Simulation summary

We ran DFT (r2SCAN) on O3RuSr [Imma] and found that its density of states within about 0.2 eV of the Fermi level is 0.263 states/eV per atom, its spin polarisation near the Fermi level is -97.64 % and its largest spin moment on one atom is 1.453 μB. In experiments on O3RuSr (perovskite, Pnma), the ordered moment is 1.4 μB (for Ru, neutron diffraction). When Mg2SnSiN4 [I-4] is calculated with PBE+D3, the hole mass (harmonic mean over directions) is 1.068 m_e. When SrPbRu2O6 [I-42m] is calculated with DFT (r2SCAN), the net magnetic moment is 0.40 μB/atom. We ran DFT (PBE) on N8SiZr5 [R-3m] and found that its mean electron effective mass is 0.35 m_e. When BrClK2 [R-3m] (ε_biax = -2% in the (0001) plane) is calculated with r2SCAN+rVV10, the energy relative to the unstrained cell is 2.299 meV/atom and the mean in-plane stress, positive in tension is -0.522 GPa. When monoclinic HfO2 [P21/c] (ε_biax = -1% in the (010) plane) is calculated with DFT (PBE), the mean electron effective mass is 1.19 m_e. We ran MACE-MPA-0 (machine-learned potential) on Al2LuO6Sc [P-3m1] (remark: without LO-TO splitting) and found that its highest zone-center phonon frequency is 775 cm-1. When FeGaSc [Amm2] is calculated with DFT (PBE), the volume is 15.7 Å³/atom. When Ag2ZnSnTe4 [I-42m] (-1.5% uniaxial strain along [001]) is calculated with DFT (PBEsol), the energy relative to the unstrained cell is 0.636 meV/atom and the uniaxial stress, positive in tension is -0.404 GPa. We ran Tersoff (force field) on GeSi [P-6m2] (under uniaxial strain of +0.8% in the [11-20] direction) and found that its volume is 21.4 Å³/atom. When CHf3N2 [C2/m] (ε_biax = -2% in the (001) plane) is calculated with PET-MAD-S 1.6 (machine-learned potential), the energy relative to the unstrained cell is 16.76 meV/atom and the mean in-plane stress, positive in tension is -11.77 GPa. We ran DFT (r2SCAN) on Ti2CGe MAX phase [P63/mmc] and found that its volume is 13.3 Å³/atom.